Computed values

Compound & Space group & Case & Method & Remark & Work function [eV] & experimental value \\
\hline
OTi$_2$ & - & (10$\bar{1}$1)-oriented film, about 11 Å thick, with silver in place of the outermost titanium & r²SCAN & - & 4.26 & - \\
ZrMoIr2Si2 & Pmn21 & (100) surface, 7.6 Å film & GGA-PBEsol & - & 4.63 & - \\
Ni & - & (110) face, 14.7 Å slab & DFT-LDA & - & 4.42 & work function 5.04 eV (fcc, single crystal, (110) face, photoemission) \\
C49 Si$_2$Ti & Cmcm & (001) face, 5.4 Å slab & BLYP & - & 3.87 & Si2Ti (Fddd): work function 4 eV \\
ordered Zr$_{0.5}$Ti$_{0.5}$N & P4/mmm & (110) face, 6.6 Å slab & GGA-PBEsol & - & 2.51 & - \\
Cu & - & (001) face, 16.3 Å slab & rVV10 & - & 4.79 & work function 4.59 eV (fcc, single crystal, (001) face) \\
ordered PdGe$_{0.5}$Si$_{0.5}$ & Pmc2$_1$ & (010) face, 6.3 Å slab & GGA-PBE & - & 4.30 & - \\
MoNi3 & Pmmn & (100) surface, 4.2 Å film & r²SCAN & - & 5.06 & - \\
CuO & P4$_2$/mmc & (101) face, 7.6 Å slab & GGA-PBEsol & - & 5.40 & CuO (tenorite, C2/c): work function 5.3 eV \\
CNTi$_2$ & P$\bar{3}$m1 & (10$\bar{1}$0) face, 5.2 Å slab & AM05 & - & 2.35 & - \\
SSe$_2$TeZr$_2$ & Pm & nanosheet, 2L & DFT-LDA & doubtful & 5.49 & - \\
BaAg2Ga & R-3m & (11-20) surface, 6.9 Å film & optB88-vdW & - & 3.00 & - \\
ordered Ta$_{0.5}$Nb$_{0.5}$Sb & Imm2 & (010) face, 7.4 Å slab & GGA-PBEsol & - & 4.55 & - \\
TaW & - & (100)-oriented film, about 10 Å thick, with niobium in place of the outermost tantalum & RPBE & - & 3.74 & - \\
ordered Hf$_{0.5}$Ti$_{0.5}$Si & - & (010)-oriented film, with a thickness of about 10 Å, orientation given in the ordered crystal's own axes & DFT-LDA & - & 4.18 & - \\
PtPdSi & I-4m2 & (100) surface, 8.1 Å film & r²SCAN & - & 5.03 & - \\